According to r2SCAN, Se substituting for S in Sr2SnO2S2 [C2/m] (1 in 8) has a substitutional energy of 0.3 eV.

According to r²SCAN+rVV10, a neutral Hf-site vacancy (site 1 of 2) in orthorhombic Hf3MnN [Cmcm] (30-atom host supercell, chemical potentials taken from the elemental phases) (remark: doubtful: the cells may be in different spin or electronic states, so their differences needn't come from the stated change) has an energy of formation of 2.7 eV.

At the r²SCAN+SOC level, a (100)-oriented tetragonal InAl2NP2 surface [I-4m2] (slab thickness = 9.4 Å) shows a surface formation energy of 0.7 J/m².

According to HISS, Pt3Ni2CuAl9 [P3m1] has an average DOS within approximately ±0.4 eV of the Fermi level of 0.156 states/eV per atom.

According to MS1, a (0001) film of Ru2Co5 (about 14 Å thick ({111} on the underlying cubic axes), with Cu for the outermost Ru) has an average DOS within approximately ±0.2 eV of the Fermi level of 0.686 states/eV per atom, a spin polarization ratio near the Fermi energy of -53.72 % and a maximum local spin moment of 1.791 μ_B.

At the rVV10 level, a 2D form of monoclinic ordered Hf0.5Ti0.5Se1.5Te0.5 [Pm] (number of layers: 1) shows a heat of formation of -0.9 eV atom⁻¹.

At the PET-OMat-S (machine-learned potential) level, a neutral Zn-on-Pd antisite defect in rhombohedral Ti2PdCu2Zn2 [R-3m] (28-atom host supercell, chemical potentials taken from the elemental phases) shows an energy of formation of 0.7 eV.

At the HSE06 level, a Be-for-Si substitution (4-fold site) in benitoite-type BaSi4O9 (on 1 of 8 sublattice sites) shows an a-axis lattice constant of 6.530 Å, a unit-cell parameter c of 9.348 Å, a mean dopant-site bond length (CN = 4) of 1.634 Å and a volume change per atom of 0.168 %.

At the SevenNet-0 (machine-learned potential) level, orthorhombic MgZr3Ir2NiAl2 [Amm2] shows a heat of formation of -0.7 eV atom⁻¹.

At the PBEsol level, hexagonal La6RhSn2 [P-62m] shows an average DOS within approximately ±0.2 eV of the Fermi level of 1.262 states/eV per atom, a G_Hill of 18.60 GPa, an aggregate Young's modulus Y (VRH) of 49.89 GPa, a single-crystal elastic constant C11 of 78.32 GPa, a single-crystal elastic constant C12 of 41.96 GPa and a single-crystal elastic constant C13 of 41.62 GPa.

According to r2SCAN, a neutral Se-site vacancy in monoclinic CsLiHgSe2 [C2/m] (30-atom simulation cell) has a mean outward displacement of first-shell atoms from the defect site of -0.187 Å and a maximum host-atom displacement of 1.415 Å.

According to PET-OMat-S (machine-learned potential), a neutral Ru-site vacancy (4-fold site) in hexagonal CaRu6P4 [P-6m2] (33-atom host supercell, chemical potentials taken from the elemental phases) has an energy of formation of 0.9 eV.

At the PBEsol level, a neutral native Sn interstitial in trigonal ZrSn2O6 [P-31m] (27-atom host supercell, chemical potentials taken from the elemental phases) shows an energy of formation of 5.0 eV.

At the HSE06 level, an In-for-Sn substitution in monoclinic Pb4SnS4Se [C2] (on 1 of 5 sublattice sites) (remark: doubtful: the cells may differ in a second way, such as a distortion that only some of them made, so their differences needn't come from the stated change) shows a substitutional energy of 0.0 eV.

At the r²SCAN0 level, a neutral Ag-on-P antisite defect in monoclinic AgCd3PS6 [Cc] (44-atom simulation cell) shows a calculated widest gap in the density of states around EF of 2.076 eV and a calculated HOMO-LUMO gap of 1.168 eV.

According to PET-OMat-S+D3(BJ) (machine-learned potential), a (010)-oriented monoclinic ordered In0.5Ga0.5P surface [Cm] (slab thickness = 8.0 Å) has a surface formation energy of 0.9 J/m².